According to r²SCAN+rVV10, the band of the Si-B stretch of BH2 bonded to Si (mixed with the motion of the slab's own bonds; one mode per cell) at the reacting site after the step BH3(g) → BH2* + H* (at two bonded surface atoms (bare Si and bare Si)) on otherwise H-passivated (110) surface of Si (1.3 nm² cell) (remark: the product may have lower forms) has a mean bond distance of the stretching bonds of 1.964 Å, a longitudinal interatomic force constant (Cartesian IFC) of the bond of 12.5 eV/Å² and a relative contribution of the named vibration to the band of 74 %.
At the r²SCAN+rVV10 level, the band of the Si-O stretch of OH bonded to Si (mixed with the motion of the slab's own bonds; the lower in wavenumber of 2 such; one mode per cell) at the reacting site after the step O-H* + HfCl4 → O-HfCl3* + HCl on α-cristobalite SiO2(101) with 4.9 single silanols per nm² (1.6 nm² cell) (remark: the product may have lower forms) shows a mean bond distance of the stretching bonds of 1.634 Å, a longitudinal interatomic force constant (Cartesian IFC) of the bond of 25.3 eV/Å² and a relative contribution of the named vibration to the band of 56 %.
At the r²SCAN+rVV10 level, the band of the antisymmetric N-H stretch of weakly hydrogen-bonded NH2 bonded to Si (3 modes per cell) at the reacting site after the step N-H* + SiMe3(NMe2) → N-SiMe2(NMe2)* + CH4 on (0001) surface of β-Si3N4 bearing 6.0 NH2 and 6.0 NH per square nanometer (1.5 nm² cell) (remark: the product may have lower forms) shows a mean bond distance of the stretching bonds of 1.011 Å, a longitudinal interatomic force constant (Cartesian IFC) of the bond of 42.0 eV/Å² and a hydrogen-bonding distance r(H···N) of 2.24 Å.